{"compound": "a free-standing (-111) film of 6 cation layers cut from monoclinic (P21/c) HfO2", "system": "with 2 H2O taken up on each face, doped with 1 Al for Hf and 1 interstitial H per 44 Å² cell, dopants in the outermost cation layer", "method": "r2SCAN+rVV10", "remark": "not checked against measurements; sensitive to the arrangement of H", "change on doping in the vacuum-level step (face near the dopants minus far face) [eV]": -0.18}
{"compound": "vacuum-separated ZrO2 (001) slab containing 6 cation planes and constructed from the non-centrosymmetric orthorhombic structure (space group Pca2_1)", "system": "polar along c, 1×2 in-plane supercell, 2 ion pairs adsorbed (OH⁻ on the positive side, H⁺ on the negative side), 2 substitutional lanthanum on zirconium sites and 1 oxygen vacancy per 53 Å² supercell, dopants in the cation plane nearest the positive polar surface", "method": "PBEsol on r2SCAN+rVV10 geometries", "remark": "not checked against measurements; sensitive to the arrangement of H", "change on doping in the vacuum-level step (polarization's positive face minus polarization's negative face) [eV]": -0.32}
{"compound": "free-standing Hf0.5Zr0.5O2 slab (parent phase: tetragonal P42/nmc, orientation: (101), cation layers: 6)", "system": "indexed on a 3.6 × 3.6 × 5.2 Å cell, Hf and Zr in alternate planes, with 2 H2O taken up on each face, doped with 2 Y for Hf and 1 O vacancy per 45 Å² cell, dopants in the second cation layer at the face with the higher vacuum level before doping", "method": "PBEsol on r2SCAN+rVV10 geometries", "remark": "not checked against measurements; sensitive to the arrangement of H", "change on doping in the vacuum-level step (face with the higher vacuum level before doping minus face with the lower vacuum level before doping) [eV]": 0.40}
{"compound": "free-standing ZrO2 slab (parent phase: tetragonal P42/nmc, orientation: (101), cation layers: 6)", "system": "indexed on a 3.6 × 3.6 × 5.2 Å cell, with 2 H2O taken up on each face, doped with 2 Al for Zr and 1 O vacancy per 45 Å² cell, dopants in the outermost cation layer", "method": "LDA on r2SCAN+rVV10 geometries", "remark": "not checked against measurements; includes a lasting rearrangement of the host; sensitive to the arrangement of H", "change on doping in the vacuum-level step (face near the dopants minus far face) [eV]": 0.27}
{"compound": "a free-standing (001) film of 6 cation layers cut from monoclinic (P21/c) Hf0.5Zr0.5O2", "system": "Hf and Zr in alternate planes, 2×1 cell, bare, doped with 2 Gd for Hf and 1 O vacancy per 53 Å² cell, dopants in the middle layers", "method": "r2SCAN on r2SCAN+rVV10 geometries", "remark": "not checked against measurements; its sign can depend on which middle layer the dopants took", "change on doping in the vacuum-level step (face with the higher vacuum level before doping minus face with the lower vacuum level before doping) [eV]": -0.61}
{"compound": "a free-standing (0001) film of 7 cation layers cut from wurtzite (P63mc) AlN", "system": "2×2 cell, with 3 × (OH⁻ added on the positive face and H⁺ added on the negative face), doped with 1 Lu for Al per 33 Å² cell, dopants in the outermost cation layer at the polarization's negative face", "method": "PBEsol on r2SCAN+rVV10 geometries", "remark": "not checked against measurements; sensitive to the arrangement of H", "change on doping in the vacuum-level step (polarization's positive face minus polarization's negative face) [eV]": -0.30}
{"compound": "a free-standing (001) film of 6 cation layers cut from polar orthorhombic (Pca21) ZrO2", "system": "polar axis c, 1×2 cell, with 2 × (OH⁻ added on the positive face and H⁺ added on the negative face), doped with 1 Hf for Zr per 53 Å² cell, dopants in the outermost cation layer at the polarization's positive face", "method": "r2SCAN on r2SCAN+rVV10 geometries", "remark": "not checked against measurements; sensitive to the arrangement of H", "change on doping in the vacuum-level step (polarization's positive face minus polarization's negative face) [eV]": 0.06}
{"compound": "vacuum-separated Hf0.5Zr0.5O2 (100) slab containing 6 cation planes and constructed from the non-centrosymmetric orthorhombic structure (space group Pca2_1)", "system": "polarization along c, Hf and Zr in alternating planes, 1×2 cell, clean surfaces, 2 In substituting for Hf and 1 O vacancy per 51 Å² cell, dopants in the central layers", "method": "PBEsol on r2SCAN+rVV10 geometries", "remark": "not checked against measurements; the doped film is only metastable; includes a rearrangement of a face; its sign can depend on which middle layer the dopants took", "change on doping in the vacuum-level step (face with the higher vacuum level before doping minus face with the lower vacuum level before doping) [eV]": -0.33}